Formula, Method, Binding energy [meV/Å²], Spacing [Å], Interface dipole [eV]
monolayer antimonene stacked on monolayer HgI2, r2SCAN+rVV10, 9.58, 3.72, -0.103
monolayer CaI2 stacked on monolayer BiTeBr, r2SCAN+rVV10, 8.08, 3.65, -0.0357